DFT results

compound; space group; system; functional; remark; result
MoSiGe; Cmmm; -; HSE06 hybrid DFT; -; density of states within about 0.4 eV of the Fermi level 0.074 states/eV per atom
monoclinic CuZnGaSe3; Cm; (010) surface, 7.9 Å slab; HSE06 hybrid DFT; -; calculated band gap 2.3 eV
orthorhombic PtAu; Cmmm; -; HSE06 hybrid DFT; doubtful: it includes the strain energy of another functional's geometry; formation energy 0.0 eV/atom
Si6CGe5; Pm; As substituting for Ge (site 2 of 5), 1 in 20; r2SCAN meta-GGA; -; density of states within about 0.4 eV of the Fermi level 0.076 states/eV per atom
tetragonal RaHN; I4mm; O-on-N substitution, 1/8 substitution; r2SCAN meta-GGA; -; "lattice constant a 4.188 Å; lattice constant c 6.700 Å; mean distance from the doped site to its nearest neighbour 0.983 Å; change in volume per atom 1.964 %"
tetragonal Mg4ScRh5; P4/mmm; (110) surface, 8.8 Å slab; rMS-RPBEl; doubtful: it includes the strain energy of another functional's geometry; surface energy 1.7 J/m2
monoclinic Mg2ZnCdS4; Cm; -; r2SCAN meta-GGA; -; volume 22 Å³/atom
trigonal CaMgIn; P31m; neutral Ca on the Mg site, simulation box of 27 atoms; DFT-LDA; -; density of states within about 0.4 eV of the Fermi level 0.612 states/eV per atom
tetragonal Zr3Zn4Se; I4/mcm; N-on-Se substitution, 1/4 substitution; HISS; -; density of states within about 0.4 eV of the Fermi level 0.369 states/eV per atom
orthorhombic Ti3TaGe2Si6; C222; neutral Ti monovacancy (next to 4 Ge and 6 Si), simulation box of 48 atoms; BEEF-vdW; -; density of states within about 0.4 eV of the Fermi level 0.317 states/eV per atom
TiPtAuCu; I-4m2; (100) surface, 9.7 Å film; r2SCAN meta-GGA; -; "mean distance to the nearest neighbour 2.669 Å; distance between the film's outermost nuclei 8.066 Å; shortest distance between two atoms 2.569 Å"
trigonal Na2UF6; P321; neutral Na monovacancy, 27-atom supercell, referenced to the pure elements; r2SCAN-L; doubtful: it includes the strain energy of another functional's geometry; formation energy 3.5 eV
monoclinic In2Al2N3P; Pm; neutral Al monovacancy (next to 3 N and 1 P), 32-atom supercell, referenced to the pure elements; HSE06 hybrid DFT; doubtful: it includes the strain energy of another functional's geometry; formation energy 4.0 eV
Ru4IrRhCo8; Pm; -; r2SCAN meta-GGA; -; magnetic moment 1.2 μB/atom
orthorhombic Ga2Al3PAs4; Imm2; neutral Al on the As site (site 2 of 4), simulation box of 30 atoms; GGA-PBEsol; doubtful; "net spin moment of the cell 0.339 μB; largest spin moment on one atom 0.046 μB"
orthorhombic Cu2SnSSe2; Cmc2_1; (110) surface, 11.8 Å slab; GGA-PBEsol; -; surface energy 0.4 J/m2
Mg5Pt6In; Immm; (001) surface, 6.3 Å film; optPBE-vdW; -; density of states within about 0.2 eV of the Fermi level 0.423 states/eV per atom
rhombohedral Cd2Zn3STe4; R3m; (11-20) surface, 8.6 Å slab; HISS; -; electron affinity 3.4 eV
monoclinic Hf4PdPtNi2Si4; Pm; -; HSE06 hybrid DFT; -; bulk modulus 164 GPa
tetragonal TiIr8; I4/mmm; (110) surface, 17.2 Å slab; GGA-PBEsol; -; density of states within about 0.2 eV of the Fermi level 1.118 states/eV per atom
trigonal Ta10Ga6C; P-31m; -; r2SCAN meta-GGA; -; "lattice constant a 7.685 Å; lattice constant c 5.252 Å"
triclinic Sn5CdTe3Se3; P1; -; PET-MAD-S 1.6 (machine-learned potential); -; bulk modulus 26 GPa
trigonal SrCoO6At; P312; neutral interstitial H atom, simulation box of 27 atoms; HSE06 hybrid DFT; -; "calculated widest gap near the Fermi level 1.738 eV; calculated gap between filled and empty levels 1.738 eV; net spin moment of the cell 1 μB"
rhombohedral Mg2Cd2S3Te; R3m; neutral Te monovacancy, 32-atom supercell, referenced to the pure elements; DFT-LDA; doubtful: it includes the strain energy of another functional's geometry; formation energy 2.9 eV